First-principles data

Crystal, Space group, Theory, Formation energy [eV per atom]
lithium copper tantalum oxide (LiCuTa2O6), R3, DFT-r2SCAN, -2.59